Crystal  System  Theory  Mean length of the stretching bonds [Å]
SiO2(101) (α-cristobalite, 4.9 single silanols/nm²)  band of the O-H stretch of OH bonded to Si (one mode per cell) at the reacting site before the step O-Hf(C5H5)(OH)2* + H2O → O-Hf(OH)3* + CpH (earlier: HfCp(NMe2)3 binds at O-H and loses NMe2 as HNMe2, then H2O replaces the grafted group's NMe2 with OH, releasing HNMe2 (twice)), slab model with a cell area of 1.6 nm²  PBEsol  0.978